Calculated properties

We ran LAK on r²SCAN geometries on In-site-doped InP (F-43m) with 3.1×10²⁰ Be atoms per cm³ (1.56% of that sublattice) (ordered neutral dopants, r2SCAN+rVV10 lattice parameters of the pristine host, spin-orbit coupling neglected) (remark: the same calculation in HSE06 missed its lab check) and found that its theoretical change in Eg with doping (host-like valence edge to host-like conduction edge) is -0.005 eV.
When GaN:Be (P6₃mc) with [Be] = 9.2×10²⁰ cm⁻³ (2.08% of Ga sites) (periodic dopants in the neutral charge state, lattice vectors of the r2SCAN-relaxed undoped host, spin-orbit effects omitted) is calculated with LAK on r²SCAN geometries (remark: the same calculation in HSE06 missed its lab check), the theoretical change in Eg with doping (host-like valence edge to host-like conduction edge) is 0.002 eV.
When 2H-MoSe2 (space group P63/mmc) doped with 2.0×10²¹ cm⁻³ tantalum occupying 12.5% of the molybdenum sites (layered crystal in bulk form, neutral dopant superlattice, r2SCAN+rVV10 cell parameters of the undoped host, SOC excluded) is calculated with TASK on r²SCAN+rVV10 geometries (remark: the same calculation in HSE06 missed its lab check), the theoretical change in Eg with doping (host-like valence edge to host-like conduction edge) is -0.109 eV.
We ran TASK on r²SCAN geometries on Si (Fd-3m) with As on 1.56% of the Si sites (7.7×10²⁰ cm⁻³) (periodic array of neutral dopants, at the undoped r2SCAN lattice, no spin-orbit coupling) (remark: the same calculation in HSE06 missed its lab check) and found that its theoretical change in Eg with doping (host-like valence edge to host-like conduction edge) is -0.025 eV.
We ran LAK on r²SCAN geometries on 3C-SiC:Bi (F-43m, 1.56% of Si sites, [Bi] = 7.6×10²⁰ cm⁻³) (periodic dopants in the neutral charge state, lattice vectors of the r2SCAN-relaxed undoped host, spin-orbit effects omitted) (remark: the same calculation in HSE06 missed its lab check) and found that its theoretical change in Eg with doping (host-like valence edge to host-like conduction edge) is -0.015 eV.
When c-Ge (Fd-3m) at a substitutional Si doping level of 8.1×10²⁰ cm⁻³ (atomic fraction 1.85%) (periodically repeated neutral dopants, lattice constants fixed at the undoped r2SCAN values, no SOC, L-point conduction band edge) is calculated with TASK on r²SCAN geometries (remark: the same calculation in HSE06 missed its lab check; other states lie between the host-like edges; the band edge that is followed isn't the host's outermost in this method), the theoretical change in Eg with doping (host-like valence edge to host-like conduction edge) is 0.017 eV.
When heavily magnesium-doped ZnO (P63mc, 2.78% of the zinc replaced, 1.2×10²¹ dopant atoms/cm³) (periodic dopants in the neutral charge state, lattice vectors of the r2SCAN-relaxed undoped host, spin-orbit effects omitted) is calculated with LAK on r²SCAN geometries (remark: the same calculation in HSE06 missed its lab check), the theoretical change in Eg with doping (host-like valence edge to host-like conduction edge) is 0.063 eV.
When In2O3 (Ia-3) doped on O sites at an atomic ratio H/(H + O) = 4.17% (1.9×10²¹ cm⁻³) (periodic dopants in the neutral charge state, lattice vectors of the r2SCAN-relaxed undoped host, spin-orbit effects omitted) is calculated with TASK on r²SCAN geometries (remark: the same calculation in HSE06 missed its lab check), the theoretical change in Eg with doping (host-like valence edge to host-like conduction edge) is 0.340 eV.
When Ge (Fd-3m) with B on 1.56% of the Ge sites (6.8×10²⁰ cm⁻³) (periodic array of neutral dopants, at the undoped r2SCAN lattice, no spin-orbit coupling, conduction band edge taken at L) is calculated with TASK on r²SCAN geometries (remark: the same calculation in HSE06 missed its lab check; the band edge that is followed isn't the host's outermost in this method), the theoretical change in Eg with doping (host-like valence edge to host-like conduction edge) is -0.038 eV.
We ran LAK on r²SCAN geometries on P-4m2 Si3Ge doped with 1.5×10²¹ cm⁻³ C (12.5% of the Ge sites) (ordered alloy, periodic dopants in charge state q = 0, undoped lattice parameters from r2SCAN, w/o SOC) (remark: the same calculation in HSE06 missed its lab check) and found that its theoretical change in Eg with doping (host-like valence edge to host-like conduction edge) is -0.007 eV.
When heavily gallium-doped 3C-SiC (F-43m, doping concentration 1.5×10²¹ cm⁻³, 3.12% Si-site substitution) (periodic dopants in the neutral charge state, lattice vectors of the r2SCAN-relaxed undoped host, spin-orbit effects omitted) is calculated with LAK on r²SCAN geometries (remark: the same calculation in HSE06 missed its lab check), the theoretical change in Eg with doping (host-like valence edge to host-like conduction edge) is -0.041 eV.
We ran TASK on r²SCAN geometries on heavily aluminum-doped ZnO (P63mc, 2.78% of the zinc replaced, 1.2×10²¹ dopant atoms/cm³) (periodic dopants in the neutral charge state, lattice vectors of the r2SCAN-relaxed undoped host, spin-orbit effects omitted) (remark: the same calculation in HSE06 missed its lab check) and found that its theoretical change in Eg with doping (host-like valence edge to host-like conduction edge) is -0.046 eV.
When 4H-SiC (P63mc) with Ge on 1.56% of the Si sites (7.6×10²⁰ cm⁻³) (periodic array of neutral dopants, site beside 4 C (hexagonal), at the undoped r2SCAN lattice, site symmetry 3m, no spin-orbit coupling) is calculated with LAK on r²SCAN geometries (remark: the same calculation in HSE06 missed its lab check; another form is close in energy, and other methods may prefer it), the theoretical change in Eg with doping (host-like valence edge to host-like conduction edge) is 0.006 eV.
When In2O3 (Ia-3) doped on In sites at an atomic ratio Nb/(Nb + In) = 6.25% (1.9×10²¹ cm⁻³) (dopants: neutral and periodic, site neighbors: 6 O, lattice: undoped r2SCAN, site symmetry: 2, SOC: off) is calculated with LAK on r²SCAN geometries (remark: the same calculation in HSE06 missed its lab check; another form is close in energy, and other methods may prefer it), the theoretical change in Eg with doping (host-like valence edge to host-like conduction edge) is 0.224 eV.
When 4H-SiC (space group P6₃mc) with 0.781% of the Si atoms replaced by Ge (3.8×10²⁰ cm⁻³) (neutral dopant in a periodic supercell, hexagonal site with 4 C neighbors, undoped r2SCAN lattice parameters, 3m site symmetry, without SOC) is calculated with TASK on r²SCAN geometries (remark: the same calculation in HSE06 missed its lab check; another form is close in energy, and other methods may prefer it), the theoretical change in Eg with doping (host-like valence edge to host-like conduction edge) is 0.003 eV.
We ran HSE06 on r²SCAN geometries on 3C-SiC:Sn (F-43m, 1.56% of C sites, [Sn] = 7.6×10²⁰ cm⁻³) (periodic dopants in the neutral charge state, lattice vectors of the r2SCAN-relaxed undoped host, spin-orbit effects omitted) (remark: this method missed its lab check; other states lie between the host-like edges) and found that its theoretical change in Eg with doping (host-like valence edge to host-like conduction edge) is 0.116 eV.